First-principles data

compound & symmetry & system & method & mean surface energy γ [J/m^2] & mean tensile surface stress τ (in-plane average) [N/m] \\
\hline
CoCrP(100) slab & Pnma & Cr-terminated, with Co beneath & r2SCAN meta-GGA & 1.96 & -0.4 \\
CdTl2GeTe4(211) slab & I-42m & Te-terminated, with Tl (out of TlCd) and TlGe beneath and, on the other side, terminated by Cd (out of TlCd), with Te, Te and Te beneath & r²SCAN+rVV10 & 0.51 & -0.1 \\
Sn2TeSe(01-15) slab & R3m & Se-terminated, with Sn beneath and, on the other side, SnTe-terminated, with Sn beneath & r²SCAN+rVV10 & 0.33 & 0.4 \\
GaTi2C MAX phase(0001) slab & P63/mmc & Ti-terminated, with C beneath and, on the other side, Ga-terminated, with Ti beneath & r2SCAN meta-GGA & 2.27 & 2.0 \\
CuNi3(001) slab & P4/mmm & Cu-terminated, with Ni beneath and, on the other side, Ni-terminated, with Ni and Ni beneath & r2SCAN meta-GGA & 2.08 & 2.0 \\
ZnAgSr(011) slab & Imm2 & SrAg-terminated, with Zn beneath and, on the other side, Sr-terminated, with Zn beneath & r2SCAN meta-GGA & 0.54 & 0.5 \\
Bi3Ba4(211) slab & I-43d & Ba-terminated, with Ba and Bi beneath and, on the other side, Ba-terminated, with Bi beneath & r²SCAN+rVV10 & 0.60 & 0.2 \\
C15 W2Hf(111) slab & - & W-terminated, with Hf beneath and, on the other side, Hf-terminated, with 3 W beneath & r2SCAN meta-GGA & 3.45 & 1.7 \\
InHgCuTe3(100) slab & Cm & CuTe-terminated, with Te beneath and, on the other side, HgTe-terminated, with In beneath & r²SCAN+rVV10 & 0.44 & 0.0 \\
SnAl5Ba5(0001) slab & P-6m2 & terminated by half a layer of Ba, with BaAl beneath and, on the other side, terminated by half a layer of Ba, with BaSn beneath & r2SCAN meta-GGA & 0.51 & 0.6 \\
Zr6C3N2(001) slab & C2/m & terminated by 2 N, with 3 Zr beneath and, on the other side, terminated by 3 Zr, with 3 C beneath & r2SCAN meta-GGA & 2.63 & -0.9 \\
Ni3SrGe2(10-10) slab & P63/mmc & SrNi-terminated, with NiGe beneath and, on the other side, NiGe-terminated, with NiGe beneath & r2SCAN meta-GGA & 1.57 & 0.3 \\